| formula | space group | system | theory | remark | result |
|---|---|---|---|---|---|
| Hf2W2C3Si | P63/mmc | C-site P (P_C) (next to 6 W), 5.56% P | r2SCAN meta-GGA | - | unit-cell parameter a 3.197 Å; unit-cell edge length c 23.43 Å; mean dopant–neighbour distance over the 6 closest atoms 2.479 Å; atomic volume change ΔΩ/Ω_0 1.950 % |
| Cu3PS2Se2 | Pmn21 | Se-site I (I_Se) (site 1 of 2), 1 in 8 | DFT-LDA | doubtful | net spin magnetisation per cell 0.413 μ_B; maximum atom-resolved spin moment 0.064 μ_B |